Calculated properties

Q: What does DFT-HSE06 give for the (11-20) surface of In4GaAs3Sb2 [R3m] (8.7 Å film)?
A: The theoretical band gap E_g is 1.31 eV.

Task: estimate the DFT-PBEsol result for Zn substituting for In in Sc3AuIn2 [P4/mmm] (1 in 8).
Answer: density of states N(E) averaged over approximately E_F ± 0.4 eV 0.835 states/eV per atom

Task: estimate the r2SCAN+rVV10 result for hexagonal YFe6Si6(10-11) surface [No. 191] (film thickness 11.1 Å).
Answer: magnetic moment per atom 0.99 μB per atom

Task: estimate the DFT (LDA) result for a neutral Au-on-S antisite defect (3-fold site) in orthorhombic V2AuS4 [No. 44] (35-site supercell).
Answer: density of states N(E) averaged over approximately E_F ± 0.4 eV 0.543 states/eV per atom